* CrOCl [Pmmn, no. 59]: r²SCAN+U+rVV10 D_calc 3.62 g/cm³, formation energy with respect to competing phases 24 meV/atom [experiment: density 3.5 g/cm³]
* L12-ordered Fe3Pt: r²SCAN, from the Fermi surface ⟨ħω_p⟩ 6.18 eV
* Ca3Ir4Ga4 [I-43m, no. 217]: DFT-r2SCAN total magnetic moment per atom 0.00 μ_B/atom
* CaMnZnP2 [P21/m]: DFT-r2SCAN E_form -0.92 eV per atom
* ScOBr [Pmmn, no. 59]: rev-vdW-DF2 calculated E_gap 3.21 eV
* Dy2Sc2S5 [C2/m, no. 12]: DFT-r2SCAN lowest plasma energy Ep over electric-field directions 3.28 eV, planar-surface αs 60 %, light transmittance τv of a layer of thickness 200 nm under daylight illumination 17 %, second-highest principal plasma energy divided by the highest 0.76
* Ca3SbN [P63/mmc]: DFT-HSE06 total magnetic moment per atom 0.00 μ_B/atom
* LiMnS2 [P21/c]: DFT-r2SCAN highest magnetic moment on any atom 3.68 Bohr magnetons, magnetic polarization J 0.00 T, lowest energy among non-FM spin configurations, referenced to FM -3 meV per magnetic atom
* Zr2TiPt [P42/mmc, no. 131]: DFT-r2SCAN total magnetic moment per atom 0.00 μ_B/atom
* KGeI3 [Cc]: r²SCAN+rVV10 (remark: without LO-TO splitting) maximum zone-center phonon frequency (no LO-TO splitting) 166 cm⁻¹
* BeCO3 [Cc, no. 9]: r²SCAN+rVV10 average volume per atom 10.4 Å^3/atom
* CsYS2 [R-3m]: r²SCAN, of the electrons alone, at long wavelengths refractive index n 2.136, optical birefringence 0.128